Calculated properties

unsupported 7-cation-layer slab model of the (0001) surface of α-Al2O3 (corundum, R-3c), indexed on a 4.8 × 4.8 × 13.0 Å cell, 2×2 cell, bare, doped with 2 N for O and 1 O vacancy per 78 Å² cell, dopants in the second cation layer by one-shot HSE06 on r2SCAN+rVV10 orbitals and geometries (remark: the same calculation in r2SCAN+rVV10 missed its lab check; includes a move of the O vacancy to the surface) -> E_seg relative to the film center (negative favors segregation) -0.957 eV per N
gaseous MnCp(CO)(N2), name: carbonyl(cyclopentadienyl)(dinitrogen)manganese by binary-encounter-Bethe (BEB) theory on G0W0 levels//ωB97X-D3(BJ) (remark: not checked against measurements; a ground state's spin is unsure) -> 50 eV total electron ionisation (EI) cross-section 20.6 Å², 70 eV total electron ionisation (EI) cross-section 22.3 Å², 100 eV total electron ionisation (EI) cross-section 22.3 Å², 200 eV total electron ionisation (EI) cross-section 18.5 Å², 500 eV total electron ionisation (EI) cross-section 11.4 Å², 1000 eV total electron ionisation (EI) cross-section 7.04 Å²
In substituting for Al near the a-Al2O3/a-InGa3Zn2O8 interface, at a depth of 0.1 Å in amorphous InGa3Zn2O8 from interface 1, 5-fold coordinated by O by r2SCAN (remark: one site in one model; shallow levels aren't counted) -> charge state stable throughout the band gap of amorphous InGa3Zn2O8 0.00 e
Pd-substituted TaSi2(10-12) (Si-terminated, one Si → Pd, site depth 1.9 Å) by rev-vdW-DF2 -> vertical offset of Pd above the highest atoms of the clean substrate -1.91 Å, off-center displacement of Pd 0.09 Å, distance between Pd and the closest Si atom 2.52 Å, distance between Pd and the closest Ta atom 2.68 Å, Bader net atomic charge Q(Pd) -0.88 e, Δr_max (host atoms) 0.15 Å
interstitial oxygen near the interface between HfSiO4 and Si(001), 0.7 Å into the Si from interface 2, the lower (001) face of Si against HfSiO4, bonded to 2 Si at charge 0 by HSE06 (remark: one site in one model) -> net spin magnetic moment in charge state 0 0.00 μB, distance from the O atom to its nearest bonded neighbor, Si, in the 0 charge state 1.602 Å, q_IAO(O), charge state 0 -0.91 e
Si(111), with one OH on each top Si atom, etch step (*Si)3Si(OH) + HBr(g) → (*Si)2SiBr(OH) + *SiH (HBr breaking the Si-Si back bond), 1.15 nm² cell by RPBE//r2SCAN+rVV10 (remark: not checked against measurements) -> E_rxn (product minus isolated reactants) 0.52 eV
gaseous VEtCl3, name: trichloro(ethyl)vanadium by CCSD(T)//ωB97X-D3(BJ) (remark: not checked against measurements; spin-contaminated) -> vertical electron detachment energy of the anion 3.64 eV
the reaction Ni(tmeda)Cl2* + AlH2* → Ni(tmeda)Cl* + AlH2Cl* on Al-terminated NiAl(100), tmeda: tetramethylethylenediamine by r2SCAN+rVV10//rev-vdW-DF2 (remark: this method puts whole depositions too far uphill) -> energy of reaction with all species adsorbed separately -0.12 eV
amorphous oxide of In and Ga in the atomic ratio 1:5, O atom (bonded to 3 Ga; 2.87 Å from the defect) at interstitial H (charge -1; as H on metal; nearest metals Ga at 1.6 Å, Ga at 2.3 Å, Ga at 2.4 Å, Ga at 2.9 Å and In at 3.2 Å) by LAK on r2SCAN geometries (remark: such values missed their lab check; a learned potential made the glass; usually not the lowest form at this charge) -> NQCC C_Q for ¹⁷O 5.95 MHz
wurtzite AlN in P63mc, titanium at the aluminum position neighboring beryllium at the aluminum position, charge -1, spin 1/2, about Cs symmetry, nucleus: Ti with 5 N at 1.91 to 2.74 Å, part of the defect and with the most spin by HSE06 (remark: transition-metal guests' couplings missed their lab check; much of the isotropic part may be the PAW potential's error; the orbital term is left out, and may be large) -> isotropic hyperfine parameter a for ⁴⁷Ti 40.5 MHz
an extra C atom in amorphous Ir45Ta55, in one cell, at the most stable site, with nearby atoms Ta 2.16, Ta 2.17, Ta 2.17, Ta 2.18, Ta 2.21, Ta 2.22 Å away by r2SCAN (remark: a learned potential made the glass) -> Bader atomic charge q(C) -1.94 e, C partial volume (approx.) 2.7 Å^3, max. displacement u_max of the host atoms (reached by Ta) 0.22 Å
reaction 5 Mo((CH3)3CN)2(N(CH3)2)2(g) + 3 SiH3CH3(g) → Mo5Si3(s) + 10 CH3C(CH2)CH3(g) + 3 CH3NCH2(g) + 17 HCN(g) + 28 H2(g) by RPBE//rev-vdW-DF2 (remark: this method missed its lab check, putting depositions too far uphill) -> E_elec(products) − E_elec(reactants) 32.15 eV, free energy of reaction, ΔG_r, at 200 °C and a partial pressure of 1 bar for each gas -8.49 eV, free energy of reaction, ΔG_r, at 300 °C and a partial pressure of 1 bar for each gas -15.49 eV, free energy of reaction, ΔG_r, at 400 °C and a partial pressure of 1 bar for each gas -22.54 eV
amorphous InGaZnO4 cooled from the melt at 3 K/ps, O atom (of a hydroxyl; neighbours Zn at 2.01 Å (which has 4 O), In at 2.28 Å (6 O), In at 2.30 Å (5 O); H at 0.987 Å; 0.99 Å from the defect) at interstitial H (charge +1; as a hydroxyl; nearest metals Zn at 2.4 Å, In at 2.6 Å, In at 2.7 Å, Zn at 2.9 Å and Zn at 3.0 Å) by r2SCAN with half a core hole (remark: such values missed their lab check; a learned potential made the glass) -> O K-edge NEXAFS onset shift referenced to the same atom without the defect 2.07 eV, ΔE_centroid (O K-edge XAS, relative to the same atom without the defect) 1.44 eV
OH-functionalized 4H-SiC(0001) with one group per top-layer Si atom, band of the Si-O stretch of OH bonded to Si (the higher in wavenumber of 2 such; one mode per cell) at the reacting site before the step O-H* + Hf(NMe2)4 → O-Hf(NMe2)3* + HNMe2, lateral cell size 1.0 nm² by rev-vdW-DF2 (remark: an idealized termination) -> average bond length for the stretching mode 1.670 Å
H interstitial in amorphous In-W-O (In:W = 14:1), E_F at the CBM, referenced to ½H2 by HSE06 (relaxed in HSE06) (remark: a learned potential made the glass; not checked against measurements; single trapped electrons weren't searched, and may be lower in hybrids) -> σ(E_f) at the most stable site across samples, q = +1 0.18 eV, s.d. across samples of the lowest-energy-site defect formation energy (charge state -1, hydride-only data for charge state -1) 0.17 eV
the reaction cyclo[CH(O)CHCHCHCHCH]* → cyclo[CCHCH(O)CHCHCH]* + H* on W(110) by r2SCAN+rVV10//rev-vdW-DF2 (remark: not checked against measurements) -> energy of reaction with all species adsorbed separately -0.65 eV
Pd at an Ta site in a-Ta50N32O18, site-averaged by r2SCAN (remark: not checked against measurements; a learned potential made the glass; some hops differ from the host atom's; only 2 sites gave a value; sites were chosen for an easy hop of the host's atom) -> E_b(solute–V_Ta), neighbouring pair, positive for attraction -0.05 eV, vacancy-assisted diffusion activation energy measured from the Ta self-diffusion value (difference of migration barriers, less the binding to the vacancy) 0.14 eV
interstitial O near the SiO2/4H-SiC interfaces on both polar faces, depth 4.6 Å into 4H-SiC measured from interface 1, the (0001) Si face of 4H-SiC facing SiO2, 1 C and 1 Si bonding partners at charge 0, 3 Si at charge -2 by HSE06 (remark: one site in one model; a charge may be bound only by the small cell) -> net spin magnetic moment in charge state -1 1 μB, distance from the O atom to its nearest bonded neighbor, C, in the -1 charge state 1.400 Å, q_IAO(O), charge state -1 -0.69 e, largest atomic Hirshfeld spin population, on Si, charge state -1 0.15 μB
the aqueous cleavage of the Ge-H bond of GeH2(SiH3)-H (a cluster model of SiGe) by HF2⁻ with NH4⁺, 3 further explicit waters, etchant at 1 mol/L, its parts already together, direct path with no adduct by ωB97M-V/SMD//B3LYP-D4 (remark: this method missed its lab check) -> Gibbs free energy of the reactant complex relative to the separated reactants at 25 °C 28.2 kJ mol⁻¹, Gibbs energy of the activated complex minus that of the isolated reactants at 25 °C (Ge–F formation and Ge–H rupture with transfer of hydrogen) 131.4 kJ mol⁻¹, product-complex free energy at 25 °C, referenced to the free reactants 18.7 kJ mol⁻¹
clean β-Si3N4(0001) surface, Ti atom (bonded to 4 O, and to N of the surface) of intact adsorbed Ti(OiPr)4, adsorbate coverage of 0.67 per nm² by r2SCAN ΔSCF on r2SCAN+rVV10 geometries (remark: its lab check passed, but had no case like this; the surface is metastable, as it has a lower form; its calibration, in a metal, may not carry over; less sure, as electrons probably drifted into a level that the hole pulls down; less sure for a transition metal in a compound) -> Ti 2p3/2 binding energy (referenced to the vacuum level of the adsorbate-free surface, calibrated to one measured line) 463.05 eV
alpha-quartz SiO2 in P3221, copper interstitial defect neighboring carbon at the oxygen position, total magnetic moment 1 μB for q = 0 and 0 μB for q = -1, metastable configuration at q = 0 by HISS (remark: such values missed their lab check) -> Franck–Condon relaxation energy in charge state 0 after a vertical transition from charge state -1 1.48 eV, Franck–Condon relaxation energy in charge state -1 after a vertical transition from charge state 0 1.30 eV
In_i in amorphous Ta3N5, q = +1, ensemble mean over amorphous models, lowest-energy site in each by r2SCAN (remark: this method missed its lab check; a learned potential made the glass; charge or spin leaves the guest in some cells) -> nearest-neighbour distance from In 2.25 Å
hexagonal La2O3, zirconium at the lanthanum position neighboring yttrium at the lanthanum position, charge -1, atom: O with 1 Zr at 2.16 Å, 1 Y at 2.21 Å and 2 La at 2.42 Å, 2.2 Å from the defect by r2SCAN ΔSCF (remark: such values missed their lab check) -> O 1s core-level shift relative to the same site in the perfect crystal -0.03 eV, O 1s core-level binding energy shift relative to the average over O sites in the perfect crystal 0.10 eV, O 1s initial-state CLS vs. the equivalent site in defect-free bulk -0.02 eV, final-state relaxation contribution to the O 1s BE shift from the perfect-lattice value at the same site -0.01 eV
the aqueous cleavage of the In-N bond of In(NH2)2(NH3)-NHIn(NH2)2(NH3) (a cluster model of InN) by HF2⁻, 3 further explicit waters, etchant at 1 mol/L, a path on which the metal first binds the new group by B3LYP-D4/C-PCM (remark: this method missed its lab check; the metal has fewer neighbors than in many solids, so may react far more easily than its film; the metal may hold too few waters; ωB97M-V's barriers on metals are below measured ones; forms with a further bridge, which can be much lower, were left out) -> free energy rise between the two structures that determine the ωB97M-V barrier (25 °C) 51.8 kJ mol⁻¹